We ran DFT (LDA) on LiAlTe2 (Amm2) (remark: doubtful) and found that its DOS within ~0.2 eV of EF is 0.308 states/eV per atom.

When Hf4ZrC4O (R3m) (+0.8% uniaxial strain along [1-100]) is calculated with DFT-PBE, the DOS within ~0.2 eV of EF is 0.280 states/eV per atom, the energy difference ΔE with respect to the unstrained lattice is 0.953 meV/atom and the axial stress under uniaxial loading (tensile positive) is 3.135 GPa.

We ran DFT-PBE on Mg2CdFeO4 (P4/mmm) (at 2.5 GPa) and found that its DOS within ~0.2 eV of EF is 0.377 states/eV per atom, its spin polarisation near the Fermi level is -70.29 % and its max. atomic spin moment ms is 2.622 Bohr magnetons.

We ran DFT (LDA) on Ge4C (Imma) (on the lattice of Si4C) and found that its DOS within ~0.2 eV of EF is 0.180 states/eV per atom.

When Ba3Hf3Al2O2 (P-4m2) is calculated with r²SCAN+rVV10, the DOS within ~0.2 eV of EF is 0.470 states/eV per atom.

We ran MS2 on AuCuNiSn (Pmn21) and found that its DOS within ~0.2 eV of EF is 0.445 states/eV per atom.

We ran DFT-PBEsol on Ga3NPAs (P3m1) and found that its DOS within ~0.2 eV of EF is 0.086 states/eV per atom.

When WZrSe2Te2 (P3m1) is calculated with DFT-PBEsol, the DOS within ~0.2 eV of EF is 0.351 states/eV per atom.